Computed values

Within PBEsol, niobium replacing hafnium in monoclinic hafnium oxide (net charge +1 e) is found to have a distance from Nb to O (the nearest O) of 1.93 Å, a stretching force constant between Nb and O (the nearest O) of 10.2 eV/Å², a distance from Nb to O (the 2nd nearest O) of 1.95 Å, a stretching force constant between Nb and O (the 2nd nearest O) of 7.6 eV/Å², a distance from Nb to O (the 3rd to 4th nearest O) of 2.06 Å and a stretching force constant between Nb and O (the 3rd to 4th nearest O) of 4.2 eV/Å².